First-principles data

When tetragonal intermetallic Hf8In (space group I4/mmm) is calculated with r2SCAN, the near-Fermi-level density of states (DOS, window half-width ≈ 0.4 eV) is 0.941 states/eV per atom and the Γ-point frequency of the computational cell's topmost phonon branch is 143.7 cm⁻¹.